DFT results

[PBEsol] Pd5Se4 [P21/c]: E_form = -0.3 eV atom⁻¹